Computed values

When an In atom (bonded to 5 O; 2.67 Å from the defect) at an O vacancy (charge +2; the missing O was bonded to 3 In; nearest metals In at 2.7 Å, In at 2.7 Å, Ga at 2.8 Å, In at 2.9 Å and In at 3.2 Å) in amorphous In-Ga-O with In:Ga = 1:1 is calculated with r2SCAN (remark: not checked against measurements; a learned potential made the glass; without the cell's charged background, about 0.2 eV higher per unit of positive charge; with the core hole its sign may differ), the initial-state In 1s binding-energy shift (relative to its element's mean in the defect-free film) is 0.26 eV and the initial-state In 1s binding-energy shift (relative to the same atom without the defect) is 0.29 eV.

When a ferroelectric Pca2_1 Hf0.5Zr0.5O2(001) film sandwiched between Ta-terminated TaN(111) electrodes under short-circuit conditions (8 cation planes thick, ordered alloy, rock-salt TaN strained to fit the film, abrupt single-domain model, polarization counted from cubic fluorite, with 1/2 N added for each outermost cation at its top interface, polarized toward the top interface, at the interface that the polarization points toward) is calculated with r2SCAN+rVV10 (remark: not checked against measurements; an electrode reconstructed; the film became distorted at an interface; the film reconstructed here), the greatest height of the film's O beyond its outermost cations is 1.61 Å.

We ran HSE06-D3(BJ) on r2SCAN+rVV10 geometries on one O2 molecule on free-standing monolayer 1H-MoS2 with a vacancy of one Mo and three of its S neighbours (cut from the upper face) (dissociated and chemically bound to the sheet) (remark: the defect has reconstructed, with an atom moved to another site; one such state, which may not be the lowest) and found that its size of the largest atomic moment that opposes the main one (in its PAW sphere) is 0.60 μB, its size of the largest atomic moment (in its PAW sphere) is 0.68 μB and its computed gap between the filled and empty levels at Γ (in a periodic sheet of 77 atoms) is 0.99 eV.

When the Al_Si–Al_Si pair in β-Si3N4 (charge -1, spin 1/2, about Cs symmetry, nucleus: N with 1 Si at 1.73 Å and 2 Al at 1.87 Å, with the most spin) is calculated with PBEsol on HSE06 geometries, the isotropic ¹⁴N hyperfine coupling a is 14.2 MHz, the axial ¹⁴N hyperfine coupling b (A∥ = a + 2b) is 28.1 MHz, the quadrupole coupling eQVzz/h of ¹⁴N is 3.65 MHz and the net spin on the atom (in its Voronoi cell) is 0.588 electrons.

We ran HSE06 on the Mg_B–O_N pair in hexagonal BN (at the measured lattice, charge +1, spin 1/2, about Cs symmetry, nucleus: B with 3 N at 1.43 to 1.47 Å, 1.43 Å from the atom with the most spin, mean of 2 alike) and found that its quadrupole coupling eQVzz/h of ¹¹B is 3.62 MHz, its field-gradient asymmetry η is 0.04, its net spin on the atom (in its Voronoi cell) is 0.010 electrons and its net p spin on the atom (in its PAW sphere) is 0.004 electrons.

When the reaction MoCl4* → MoCl3* + Cl* on Mo/Si-terminated tetragonal MoSi2(110) is calculated with harmonic transition-state theory on optB88-vdW//rev-vdW-DF2 (remark: the same calculation in rev-vdW-DF2 missed its lab check on barriers), the log10 of the forward rate constant in s⁻¹ (200 °C) is 6.6, the log10 of the forward rate constant in s⁻¹ (300 °C) is 7.8, the log10 of the forward rate constant in s⁻¹ (400 °C) is 8.6, the log10 of the backward rate constant in s⁻¹ (300 °C, per site at unit coverages) is 9.6 and the log10 of the reaction probability per collision from the gas (300 °C) is 0.0.

We ran r2SCAN+rVV10 on the reaction Ga(CH3)3(g) → Ga(CH3)2* + CH3* (dissociative adsorption) at two neighbouring atoms of a step's edge (bare Si and bare Si) on otherwise H-covered Si(001)-2×1 with unrebonded SB steps (4.73 nm² cell) (remark: not checked against measurements; its electronic state is in doubt) and found that its adsorption energy before reaction (negative if bound) is -0.47 eV.

When the initial intermediate of the aqueous cleavage of the Sc-O bond in Sc(OH)F(H2O)-OSc(OH)2(H2O), a cluster model for Sc2O3, by H2O2 with its O-O bond intact (3 further explicit waters, etchant at 1 mol/L, a path on which the metal first binds the new group; at this point: with the bond whole and a new group other than water on the metal) is calculated with ωB97M-V/SMD//B3LYP-D4, the Sc-O Wiberg bond order (bond to the leaving group) is 0.51, the intrinsic atomic orbital charge on the central Sc is 1.40 e and the intrinsic atomic orbital charge on the leaving O is -0.82 e.

When the Zr_Ga–v_O pair in beta-Ga2O3 (C2/m, No. 12) (Ga site with 6 O neighbours at a mean 2.00 Å and O site with 3 Ga neighbours at a mean 1.87 Å, magnetic moment 1 μ_B at q = +2 and 0 μ_B at q = +1, metastable configuration at q = +2) is calculated with HISS (remark: one charge is never the lowest (negative U); the pair isn't bound at some charges; the host also self-traps holes; such values missed their lab check), the emission width at 0 K (hole capture at charge +1) is 0.53 eV.

We ran RPBE-D3//r2SCAN+rVV10 on RuCp2 adsorbed on bare α-Al2O3(1-102) (coverage 0.82 per nm², intact) (remark: not checked against measurements) and found that its adsorption energy (negative if bound) is -0.77 eV.

When Al(iPr-amd)(CH3)2 adsorbed on Al/Cu-terminated η2-CuAl(001) (axes b < c < a) (iPr-amd: N,N'-diisopropylacetamidinate) is calculated with detailed balance with unit sticking on r2SCAN+rVV10//rev-vdW-DF2 (remark: the same calculation in rev-vdW-DF2 missed its lab check on binding energies), the log10 of the desorption rate constant in s⁻¹ (200 °C) is 8.4, the log10 of the desorption rate constant in s⁻¹ (300 °C) is 10.8 and the log10 of the desorption rate constant in s⁻¹ (400 °C) is 12.4.

When the gas-phase dissociative ionization e⁻ + Cu(nacnac)(N2) → Cu(nacnac)⁺ + N2 + 2 e⁻ (nacnac: N,N'-dimethyl-2,4-pentanediiminato) is calculated with r2SCAN-D4//ωB97X-D3(BJ) (remark: not checked against measurements), the thermochemical threshold energy at 0 K is 7.58 eV.

When a hydroxyl's O at interstitial H (charge -1; with two electrons trapped on metals) in amorphous In-Zn-O with In:Zn = 1:3 is calculated with HSE06 ΔSCF on r2SCAN geometries (remark: a learned potential made the glass; most sites may ionize in a larger cell; most sites include a lasting rearrangement of the glass; most sites are probably less stable than at charge +1), the scatter (1σ) of the core-level O 1s binding-energy shift (over 29 sites) is 0.45 eV.

When an O atom (neighbours In at 2.05 Å (which has 5 O), Zn at 2.05 Å (4 O), In at 2.08 Å (5 O); 2.72 Å from the defect) at an O vacancy with one H 3.7 Å away (charge -1; as H on metal; the missing O was bonded to 1 In and 2 Zn; the metals nearest to the vacant site are Zn at 1.7 Å, In at 1.8 Å, Zn at 1.8 Å, Zn at 3.0 Å and In at 3.4 Å) in amorphous In-Zn-O with In:Zn = 2:1 is calculated with LAK ΔSCF on r2SCAN geometries (remark: not checked against measurements; a learned potential made the glass; it may ionize in a larger cell; metals trap two of the electrons, and in HSE06 such forms are almost never as stable as charge +1; without the cell's charged background, about 0.2 eV higher per unit of positive charge), the core-level O 1s binding-energy shift (relative to its element's mean in the defect-free film) is -0.32 eV.

We ran r2SCAN+rVV10 on Mg/Ge co-doped rocksalt AlN with 12.5% Mg and 12.5% Ge on the cation sites (fully relaxed, single Al36Mg6Ge6N48 SQS) (remark: this method missed its lab check) and found that its energy relative to the wurtzite phase is 317.0 meV per formula unit.

We ran r2SCAN on RhAl (Pm-3m, No. 221) (under uniaxial tension along [111], all other stress components relaxed) (remark: past the first instability in r2SCAN) and found that its volume change (at 17.5% tensile strain) is 7.8 %, its volume change (at 20% tensile strain) is 8.8 %, its volume change (at 22.5% tensile strain) is 9.8 %, its volume change (at 25% tensile strain) is 10.8 %, its volume change (at 27.5% tensile strain) is 11.8 % and its volume change (at 30% tensile strain) is 12.7 %.

We ran r2SCAN on the Ga_Ge–Si_Ge pair in rutile GeO2 (P42/mnm, No. 136) (charge -1, atom: Ga with 6 O at 1.95 Å, part of the defect) and found that its Bader charge of Ga (ground state) is 2.04 e.

When Li on Zn's site next to interstitial F in InGaZnO4 (P2/m) (with its cations ordered, net spin 2 μB at charge 0 and 1 μB at charge -1) is calculated with r2SCAN (remark: the same atoms are lower as another defect; from an extrapolated curve; such values missed their lab check), the relaxation energy (charge 0, from the geometry of charge -1) is 0.61 eV and the Huang Rhys factor (charge 0, from the geometry of charge -1) is 20.

We ran ωB97X-D3(BJ) on the Nb(OH)F4 + H2O → Nb(OH)2F3 + HF protolysis transition state in the gas phase (reaction path with spin multiplicity 1) and found that its Nb-F distance (breaking bond) is 2.31 Å, its Nb-F Mayer bond order (breaking bond) is 0.34, its H-O distance (breaking bond) is 1.39 Å, its H-O Mayer bond order (breaking bond) is 0.28, its Nb-O distance (forming bond) is 2.03 Å and its Nb-O Mayer bond order (forming bond) is 0.75.

When an O atom (neighbours Zn at 2.10 Å (which has 5 O), In at 2.19 Å (5 O), In at 2.21 Å (5 O), In at 2.48 Å (6 O), In at 2.53 Å (6 O)) in amorphous InGaZnO_x (In/Ga/Zn molar ratio 2/1/3) (non-defective cell, melt-quench realization 7, spectrum broadened by 1 eV, photon energies calibrated using the experimental ZnO peak) is calculated with LAK with a full core hole on r2SCAN geometries (remark: not checked against measurements; a learned potential made the glass), the peak cross-section of the O K-edge absorption (the only peak) is 1.13 Mb.

We ran HSE06 at r2SCAN's lattice on the C_Si–P_Si pair in 4H-SiC (P63mc, No. 186) (4H, q = -1, C1 defect symmetry) (remark: further local modes may be missing) and found that its bond length P-C (the shortest at the defect) is 1.705 Å and its mean distance from C to 3 C neighbours (for the defect's C) is 1.601 Å.

When an O vacancy holding one H in amorphous In-Si-Zn oxide (In:Si:Zn = 3:1:2) (charge -1, with H bonded to Si at 1.49 Å, In at 2.02 Å, and 2.43 Å from the nearest O) is calculated with r2SCAN (remark: a learned potential made the glass; this method's wavenumbers just missed their lab check), the highest harmonic wavenumber of H is 2176 cm-1 and the Bader charge of H is -0.72 e.

When the Si_As–Si_As pair in GaAs (charge -1, spin 1/2, about C2v symmetry, nucleus: As with 4 Ga at 2.45 to 2.49 Å, 4.01 Å from the atom with the most spin, mean of 2 alike) is calculated with HSE06 (remark: probably depends on the cell's size), the quadrupole coupling eQVzz/h of ⁷⁵As is 15.6 MHz, the field-gradient asymmetry η is 0.56, the net spin on the atom (in its Voronoi cell) is 0.049 electrons, the net s spin on the atom (in its PAW sphere) is 0.001 electrons and the net p spin on the atom (in its PAW sphere) is 0.029 electrons.

When the reaction Sc* + F* + H(Me2amd)(g) → Sc(Me2amd)* + HF(g) (Me2amd = N,N'-dimethylacetamidinate) at a top Sc atom (originally bonded to 6 F) on ScF3(100) at its sixfold site (1.62 nm² cell) is calculated with ωB97M-V//r2SCAN+rVV10 (remark: not checked against measurements), the reaction energy of the ligand's uptake is -0.25 eV.